Q: What does B3LYP-D4/C-PCM give for the intermediate of the Al(OH)F(H2O)-NHAl(OH)2(H2O) + H3PO4 reaction (AlN cluster model, Al–N cleavage, in water) (3 further explicit waters, etchant at 1 mol/L, a path on which the metal first binds the new group; at this point: with the bond whole and a new group other than water on the metal)?
A: The r(Al–N_leaving) is 2.001 Å.

Task: estimate the B3LYP-D4/C-PCM result for the second transition state in the aqueous cleavage of the Al-N bond of Al(OH)2(H2O)-NHAl(OH)2(H2O) (a cluster model of AlN) by H2O2 (keeping its O-O bond) (3 further explicit waters, etchant at 1 mol/L, a path on which the metal first binds the new group; at this point: Al-N breaks and H transfer).
Answer: r(Al–N_leaving) 3.042 Å and imag. freq. (abs. value) 99 cm⁻¹